Computed values

[HSE] HfNb₂WP₄ (Pmm2): formation energy = -1.02 eV/atom
[LDA+SOC] Sn₃TaC (Pm3̄m): formation energy = 1.20 eV/atom